Within DFT (r2SCAN), an In atom (bonded to 5 O; 3.47 Å from the defect) at an O vacancy holding one H (charge -1; as H on metal; the missing O was bonded to 3 In; nearest metals In at 2.0 Å, In at 2.6 Å, In at 2.9 Å, Zn at 3.1 Å and In at 3.6 Å) in underdense amorphous InGaZnO₄ of density 4.75 g/cm³ (remark: such values missed their lab check, which had only other elements; a learned potential made the glass; metals trap two of the electrons, and in HSE06 such forms are almost never as stable as charge +1) is found to have a ¹¹⁵In quadrupole coupling C_Q (eQV_zz/h) of 246 MHz and a η_Q of 0.76.